Task: estimate the r2SCAN+rVV10 result for the reaction O-H* + InMe3 → O-InMe2* + CH4 (first ligand exchange) on dried amorphous SiO2, with strained, exposed Si and 1.4 free OH per nm² (in-plane supercell area of 1.45 nm²) (remark: one patch of a glass that a learned potential made).
Answer: highest occupied level of the slab relative to the vacuum level before the reaction -8.00 eV, E_LUMO − E_vac of the slab before reaction -2.22 eV and out-of-plane dipole moment change per cell from the starting surface to the transition state (outward positive) 0.13 e Å

Q: What does r²SCAN give for a substitutional carbon impurity next to a substitutional gold impurity in Si (most favourable atomic arrangement for each defect charge)?
A: The lowest principal value of the elastic dipole tensor for q = +1, E_F = E_VBM (positive = expansive) is -19.8 eV, the median eigenvalue of P_ij for q = +1 and E_F = E_v (positive = lattice expansion) is -19.8 eV and the highest principal component of the elastic dipole tensor, P_max (charge state +1, Fermi level at the valence band maximum, positive for expansion of the host) is 0.3 eV.

Task: estimate the RPBE//rev-vdW-DF2 result for SiH₂F₂* → SiH₂F* + F* on Si/Ti-terminated Ti₅Si₃(0001) (remark: not checked against measurements; the program warned about an electronic state).
Answer: ΔE of reaction with adsorbates at infinite separation -0.82 eV

Q: What does PBEsol ΔSCF on r2SCAN+rVV10 geometries give for a surface O atom (bonded to Hf, and to Zn of the adsorbate; 0.1 Å above the adsorbate-free surface's top heavy atom) beside the adsorbed product of the step O-H* + O-ZnEt* → (O)2Zn* + C2H6 (earlier: ZnEt2 binds at O-H and loses Et as C2H6) on surface-hydroxylated m-HfO₂(1̄11) (2.3 OH_t and 2.3 OH_br per nm²) (adsorption density 0.76 nm⁻²) (remark: its lab check passed, but had no case like this; the product may have lower forms)?
A: The O 1s binding energy (referenced to the vacuum level of the adsorbate-free surface, calibrated to one measured line) is 534.77 eV and the O 1s chemical shift referenced to the substrate's own O 1s line is -0.58 eV.

Task: estimate the HSE06//r2SCAN+rVV10 result for the removal of one surface atom as GeH2(g) on Si₀.₅Ge₀.₅(100)-(2×1) with one H per dimer atom, after taking up 3.3 HCl per nm² (surface area of 1.23 nm² per cell) (remark: not checked against measurements; a rebuilt layer, which a real surface needn't reach; an upper bound; one random arrangement of the alloy).
Answer: ΔE_rem (minimum over sites found, any ligands supplied by the surface) 2.67 eV

Task: estimate the r2SCAN with HSE06 band edges result for Cr on Ce's site in ceria (CeO2) (Fm-3m) (remark: a charge may not be stable; a further charge may be stable; a lower state may be missing; the carriers may be the host's own; this method missed its lab check).
Answer: minimum stable charge state -2 e

Task: estimate the HSE06 on r2SCAN geometries result for an O atom (bonded to 2 In and 2 Ga; to 1 In and 2 Ga without the defect; 2.98 Å from the defect) at an O vacancy (charge 0; the missing O was bonded to 3 In; nearest metals In at 1.7 Å, In at 2.0 Å, In at 2.2 Å, In at 3.2 Å and In at 3.3 Å) in amorphous In-Ga-O with In:Ga = 2:1 (remark: such values missed their lab check; a learned potential made the glass).
Answer: ¹⁷O quadrupolar coupling constant C_Q 4.86 MHz

Q: What does DD-r2SCAN give for a nickel substitutional on lanthanum in A-type La₂O₃ (spin magnetic moments of 5 and 4 μB in charge states +2 and +1, respectively) (remark: the same atoms are lower as another defect; the spin is unsure; the host also self-traps holes; such values missed their lab check)?
A: The vertical photoluminescence energy for hole capture at charge +1 is 0.08 eV and the vertical photoionization energy for hole emission from charge state +2 is 2.47 eV.

Q: What does HSE give for V_Al near the Si₃N₄/Al₀.₂₅Ga₀.₇₅N interface on the polar faces of Al₀.₂₅Ga₀.₇₅N (site 5.8 Å inside Al₀.₂₅Ga₀.₇₅N from interface 1, where the metal face (0001) of Al₀.₂₅Ga₀.₇₅N meets Si₃N₄, with 4 N nearest neighbours) (remark: one site in one model; this method missed its lab check)?
A: The (-1/-2) charge transition level above the VBM of amorphous Si₃N₄ is 1.05 eV, the trap level (-1/-2) below E_C of a-Si₃N₄ is 3.39 eV, the E(-2/-3) − E_V, with E_V of Al₀.₂₅Ga₀.₇₅N is 2.33 eV, the (-2/-3) charge transition level below the CBM of Al₀.₂₅Ga₀.₇₅N is 1.39 eV, the (-2/-3) charge transition level above the VBM of amorphous Si₃N₄ is 1.51 eV and the trap level (-2/-3) below E_C of a-Si₃N₄ is 2.94 eV.

Task: estimate the HSE result for B on Si's site next to a vacancy of O in HfSiO4 (I41/amd) (charge +2, spin 1/2, about Cs symmetry, nucleus: Si with 4 O at 1.62 to 1.63 Å, 3.34 Å from the atom with the most spin, mean of 2 alike) (remark: the isotropic part lacks core polarization).
Answer: smallest-magnitude principal value of the ²⁹Si hyperfine tensor 1.72 MHz, intermediate-magnitude principal value of the ²⁹Si hyperfine tensor 2.64 MHz and ²⁹Si principal hyperfine coupling constant of largest magnitude 2.82 MHz

Task: estimate the GGA-PBEsol result for polar o-ZrO₂ with 6.25% of the cations replaced by Ca and 3.12% of the O sites left vacant as compensation (one Zr₃₀Ca₂O₆₂ quasi-random supercell as a single-domain (001) film, equibiaxial strain of 0%, Voigt axes set with 1 on the long axis and 3 on the polarization vector counted from the fluorite structure) (remark: not checked against measurements; the polar phase is strongly distorted).
Answer: piezoelectric tensor element e33 0.17 C m⁻², piezoelectric tensor element e31 0.69 C m⁻², piezoelectric tensor element e32 -0.85 C m⁻², piezoelectric tensor element e15 0.14 C m⁻² and piezoelectric tensor element e24 0.82 C m⁻²

Q: What does r²SCAN give for a silicon substitutional on indium next to an oxygen substitutional on phosphorus in InP (charge +2, atom: O with 1 Si at 1.63 Å and 1 In at 2.26 Å, part of the defect)?
A: The ground-state q_Bader(O) is -1.47 e.

Q: What does RPBE on r2SCAN geometries give for sodium diffusing by the vacancy mechanism in TaB₂ (P6/mmm, no. 191) (substitutional on the Ta site, paired with V_Ta) (remark: not checked against measurements; a structure wasn't relaxed in its final electronic state)?
A: The impurity–vacancy binding energy (positive if attractive) is 0.00 eV.

Task: estimate the r2SCAN ΔSCF on r2SCAN+rVV10 geometries result for a C atom (bonded to H and 2 C, and to Ti of the surface) of intact adsorbed pyrrole on clean (101) face of TiO₂ in the anatase structure (adsorption density 0.86 nm⁻²).
Answer: C 1s binding energy (referenced to the vacuum level of the adsorbate-free surface, calibrated to one measured line) 289.53 eV

Q: What does PBEsol on HSE06 geometries give for a scandium substitutional on aluminum next to a lithium substitutional on aluminum in AlN (charge 0, spin 1, about Cs symmetry, nucleus: Al with 4 N at 1.87 to 1.88 Å, 1.88 Å from the atom with the most spin, mean of 2 alike)?
A: The ²⁷Al quadrupolar coupling constant is 2.61 MHz and the Voronoi spin population of the atom is -0.001 electrons.

Q: What does r2SCAN+rVV10 give for a shorted capacitor of wurtzite Al0.86B0.14N (0001) between N-ended VN(111) electrodes (8 cation planes thick, ordered alloy with zigzag chains of the rarer cation, rock-salt VN strained to fit the film, single domain, at the interface that the polarization points away from) (remark: not checked against measurements; an electrode reconstructed; an interface reacted)?
A: The interfacial N–V contact density (N in the film, V in the electrode) is 10.8 per nm², the minimum distance between N in the film and V in the electrode is 1.73 Å, the mean interfacial bond length between film N and electrode V is 2.10 Å, the interfacial B–V contact density (B in the film, V in the electrode) is 1.8 per nm², the minimum distance between B in the film and V in the electrode is 2.35 Å and the mean interfacial bond length between film B and electrode V is 2.35 Å.

Task: estimate the r²SCAN result for He bound to the Ta vacancy in TaN (P6̄2m, no. 189) (most stable Ta vacancy site, He with 6 N and 2 Ta neighbors) (remark: rough, from a coarse k-mesh).
Answer: relaxation volume ΔV_rel -1.1 Å³

Q: What does transition-state theory on RPBE//r2SCAN+rVV10 give for the reaction SnH4(g) + H* → SnH3* + H2(g) (exchange with a surface group; the two bonds swap partners) at a surface Sn atom next to Ge on H-passivated Ge(001)-(2×1) (A = 2.56 nm² per surface cell) (remark: not checked against measurements)?
A: The decadic logarithm of the rate per available site in 1/s, from the gas phase over the barrier, at 1 Torr and 300 °C is -9.5, the decadic logarithm of the rate per available site in 1/s, from the gas phase over the barrier, at 1 Torr and 400 °C is -7.7 and the decadic logarithm of the rate per available site in 1/s, from the gas phase over the barrier, at 1 Torr and 500 °C is -6.3.

Q: What does r2SCAN with a full core hole give for an O atom (neighbours In at 2.06 Å (which has 5 O), Zn at 2.07 Å (5 O), In at 2.19 Å (6 O), In at 2.55 Å (6 O)) in amorphous InGaZnO₄ generated with a cooling rate of 3 K/ps (pristine structure from quench run 6, 1 eV line broadening, absolute energy scale set by the measured peak of ZnO) (remark: not checked against measurements; a learned potential made the glass)?
A: The σ_peak (O K-edge absorption, 1st of 4 peaks) is 0.97 Mb, the σ_peak (O K-edge, 2nd of 4 peaks) is 0.81 Mb, the σ_abs at the 3rd of 4 O K-edge peaks is 0.38 Mb and the O K-edge absorption cross section at the 4th of 4 peaks is 0.39 Mb.

Task: estimate the LAK on r2SCAN geometries result for an In atom (neighbours O at 2.02, 2.04, 2.29, 2.30 and 2.31 Å; nearest metal Zn at 3.11 Å; 5.12 Å from the defect) at an O vacancy with one H 2.7 Å away (charge 0; as H on metal; the missing O was bonded to 3 In; the metals nearest to the vacant site are In at 1.7 Å, Zn at 2.4 Å, In at 2.5 Å, Zn at 2.5 Å and Zn at 3.2 Å) in amorphous In-Zn-O with In:Zn = 2:1 (remark: a learned potential made the glass; the structure isn't a minimum in HSE06; it may ionize in a larger cell; this form is never the stable one in HSE06).
Answer: s-channel spin population in the atom's projector augmented-wave sphere 0.001 electrons, atomic p spin population (PAW sphere) 0.000 electrons and spin-up minus spin-down d occupation in the atom's PAW sphere 0.000 electrons

Task: estimate the TASK result for interstitial H close to the a-SiO₂/(010)-oriented β-Ga₂O₃ interface (host a-SiO₂, depth from interface 2: 0.6 Å, bonded neighbors: 1 O at q = +1, 1 Ga at q = -1) (remark: one site in one model; shallow levels aren't counted).
Answer: preferred charge state for Fermi level at VBM (β-Ga₂O₃) 1 e and ground-state charge q at the n-type limit (E_F = CBM) of β-Ga₂O₃ -1 e

Q: What does r²SCAN give for a rhenium substitutional on gallium in β-Ga₂O₃ (Ga site with O coordination number 6 and average bond distance 2.00 Å, supercell moment 2 μB for charge +2, 3 μB for charge +1) (remark: the host also self-traps holes; such barriers missed their lab check, and real ones can be far lower)?
A: The E_b (Marcus), hole capture, q = +1 is 0.02 eV.

Q: What does transition-state theory on RPBE//r2SCAN+rVV10 give for the etch step (*Ge)2(*GeI)GeI + HF(g) → (*Ge)2(*GeI)GeF + HI(g) (HF replacing I) on Ge(100)-(2×1), with one I on each dimer atom (1.28 nm² cell) (remark: r2SCAN+rVV10 missed its lab check on barriers)?
A: The log10 of the rate in s⁻¹ at which a free site reacts over the barrier with the gas at 1 Torr, 25 °C is -16.4, the log10 of the rate in s⁻¹ at which a free site reacts over the barrier with the gas at 1 Torr, 250 °C is -8.0 and the log10 of the rate in s⁻¹ at which a free site reacts over the barrier with the gas at 1 Torr, 600 °C is -3.5.

Task: estimate the r2SCAN on HSE06 geometries result for a nitrogen substitutional on oxygen next to a magnesium substitutional on indium in bixbyite In₂O₃ (Ia3̄, no. 206) (charge +1, spin 1/2, on the In site with 6 O at a mean 2.19 Å, about C1 symmetry, nucleus: O with 4 In at 2.14 to 2.24 Å, 2.72 Å from the atom with the most spin) (remark: in a test radical the isotropic part was over 25% off the all-electron value).
Answer: isotropic ¹⁷O HFCC -16.4 MHz and electron–nuclear dipolar coupling constant T for ¹⁷O (A∥ = A_iso + 2T) -6.86 MHz

Q: What does r²SCAN give for an O atom (bonded to 2 In and 1 Ga at 1.82 to 2.08 Å) in amorphous In-Ga oxide (In:Ga = 1:5) (defect-free, quenched sample 5) (remark: such values missed their lab check; a learned potential made the glass)?
A: The ¹⁷O quadrupolar coupling constant C_Q is 4.78 MHz and the electric field gradient asymmetry parameter is 0.34.

Q: What does RPBE give for Rh at the Σ13 (510)[001] symmetric tilt grain boundary in bcc Mo (A = 0.76 nm² per solute) (remark: only its sign in r2SCAN was checked against measurements)?
A: The Rice-Wang ΔW_sep per solute, no solute migration to a better surface site after cleavage (< 0 embrittling) is -0.70 eV.

Task: estimate the G₀W₀@r2SCAN + r2SCAN relaxation energies result for Ir on Al's site in InAl3P4 (P-43m) (an ordered alloy) (remark: spin-orbit coupling matters here, and is left out; less sure for a partly filled d or f shell; the host's gap may be too narrow; not converged with the cell's size; not checked against measurements).
Answer: E(2+/1+) - E_VBM 0.38 eV and E(0/1−) - E_VBM 1.77 eV

Q: What does RPBE//rev-vdW-DF2 give for WCl₆* → WCl₅* + Cl* over Si-terminated tetragonal WSi₂(112) in the presence of 4.8 CH₃ per nm² (in-plane cell area 1.24 nm²) (remark: the barrier may be too high, as the path starts above the reactants' lowest state; the layer rearranges into a higher form than its reference, and a lower one may exist; any barrier to entering the layer is left out)?
A: The saddle-point energy with respect to the gaseous reactant is 0.83 eV.

Q: What does HISS give for a Si vacancy near the interface of SiO2 on Si(001) (model 3) (0.5 Å into the Si from interface 1, at a site bonded to 4 Si) (remark: one site in one model; includes a wider rearrangement of the stack; its rebonding leaves an atom further out short of a bond; the same calculation in HSE06 missed its lab check)?
A: The defect effective U parameter centered on charge state -1 is -0.05 eV.

Q: What does HSE give for a silicon substitutional on gallium next to a lithium substitutional on gallium in GaN (charge 0, spin 1/2, about Cs symmetry, nucleus: Ga with 4 N at 1.93 to 1.96 Å, 1.94 Å from the atom with the most spin, mean of 2 alike) (remark: the isotropic part lacks core polarization)?
A: The gallium-69 contact hyperfine constant is -94.3 MHz and the dipolar hyperfine coupling T(⁶⁹Ga) (A∥ = A_iso + 2T) is 0.41 MHz.

Q: What does rev-vdW-DF2 give for the step (CH₃)₃CNH₂* → CH₃C(CH₂)(CH₃)NH₂* + H* on hfac-precovered Rh(111) (1.3 hfac/nm²) (1.57 nm² cell, hfac: hexafluoroacetylacetonate)?
A: The d_TS(C-H), breaking bond is 1.58 Å, the magnitude of the imaginary vibrational wavenumber at the saddle point, slab kept rigid is 931 cm⁻¹, the q_ads(TS), net Bader charge is 0.25 e and the ΔE_ZPE‡ for the forward reaction is -0.17 eV.

Q: What does r2SCAN with a full core hole give for an O atom (of a hydroxyl; neighbours Ga at 1.85 Å (which has 4 O), In at 2.35 Å (6 O), In at 2.49 Å (6 O); H at 1.013 Å; 1.01 Å from the defect) at interstitial H (charge +1; as a hydroxyl; nearest metals Ga at 2.4 Å, In at 2.8 Å, Ga at 2.8 Å, In at 3.0 Å and Ga at 3.1 Å) in amorphous In-Ga oxide (In:Ga = 1:2) (remark: such values missed their lab check; a learned potential made the glass)?
A: The O K-edge XANES onset shift (same atom, with defect minus without) is 1.96 eV and the O K-edge absorption centroid shift relative to the same atom without the defect is 1.10 eV.